First-principles data

Q: What does RPBE give for the Pd_Al defect in tetragonal CuAl2 (space group I4/mcm, no. 140) (remark: not checked against measurements)?
A: The defect formation energy relative to the lowest-energy Pd site at the Cu-rich limit where a native defect becomes spontaneous is 0.07 eV, the defect formation energy relative to the lowest-energy Pd site at the Al-rich limit where a native defect becomes spontaneous is 1.21 eV and the relative formation energy of Pd (most stable site = 0) at chemical potentials midway between the two limits is 0.64 eV.